Simulation summary

Compound & Space group & System & Functional & Remark & Result & measured \\
\hline
MgSb$_2$ & I4$_1$22, #98 & temperature: 300, bands: hse06, carriers: holes, doping: 19 & r2SCAN's bands fitted to HSE06's (with spin-orbit coupling) & - & E$_g$ of the adopted band structure in HSE06 with spin-orbit interaction 1.27 eV & - \\
Si$_8$H$_3$Br$_3$ & P6$_3$, #173 & - & r2SCAN & - & bulk modulus K 27 GPa & - \\
Rb$_4$Pd & Cmcm, #63 & - & r2SCAN+rVV10 & - & volume 65.5 Å³/atom & - \\
Tl$_9$BiTe$_6$ & I4/m, #87 & - & r2SCAN+rVV10 & - & volume 32.4 Å³/atom & - \\
FeNbO$_4$ & Pbcn, #60 & - & r2SCAN+U, with HSE06's ε∞ & - & static k value 41.1 & - \\
Si$_7$P$_8$ & C2/m, #12 & - & HSE06 & - & magnetic moment per atom 0.00 Bohr magnetons per atom & - \\
ZrNbRu4InSn & P4/mmm & - & r2SCAN+rVV10 & - & volume 16.2 Å³/atom & - \\
MoO$_3$ & Amm2, #38 & - & an optimally tuned hybrid (PBE-based) & - & tuned short-range Hartree–Fock exchange fraction 18.5 %; Wannier function spread (tuning orbital) 1.17 Å² & - \\
Zn$_4$Si$_{10}$O$_{23}$F$_2$(40$\bar{1}$) surface & C2, #5 & - & r2SCAN & - & surface formation energy 1.20 J m-2 & - \\
Sr$_7$Al$_6$HfO$_{18}$ & R$\bar{3}$, #148 & - & r2SCAN & - & rigidity modulus 38 GPa; Young modulus 101 GPa & - \\
W2AsTe4 & P-3m1 & - & r2SCAN+rVV10 & with spin-orbit coupling & energy above the convex hull of competing phases 38 meV per atom & - \\
La2W3O12 & C2/c & - & HSE06 & - & calculated minimum direct band gap 5.47 eV; mass density 6.50 g/cm3; energy above the convex hull of competing phases -19 meV per atom & density = 6570 kg/m³ \\
ordered In$_{0.5}$Al$_{0.5}$Te & P6$_3$mc, #186 & carriers: holes & full matrix elements in PBEsol, on HSE06's bands & - & μ$_h$ from full matrix elements 190 cm²/Vs & - \\
NiAl$_8$Ge & P4/mmm, #123 & - & r2SCAN & - & ΔE$_f$ -0.06 eV per atom & - \\
PtTiO$_4$ & Cmmm, #65 & temperature: 300 & Boltzmann equation in r2SCAN+U & - & κ$_l$,avg (300 K, phonon BTE, r2SCAN+U) 29.34 W m-1 K-1; smallest principal value of the lattice thermal conductivity tensor at room temperature from the Boltzmann transport equation with r²SCAN+U 19.53 W m-1 K-1; ratio of maximum to minimum directional lattice thermal conductivity at room temperature from the Boltzmann transport equation with r2SCAN+U 2.49; mean relative phonon linewidth at room temperature (BTE, r2SCAN+U) 1.85 %; coherence fraction κ$_C$/κ$_L$ at room temperature (r2SCAN+U, BTE) 1.32 % & - \\
Ca$_6$CuSn$_2$N(311) surface & Fm$\bar{3}$m, #225 & - & r2SCAN & - & surface formation energy 0.70 J m-2 & - \\